Simulation summary

1. Be3ZnO4 (I-42m), (001) plane strained biaxially by +1.5%: GW (G0W0 from PBE) calculated smallest direct gap 6.771 eV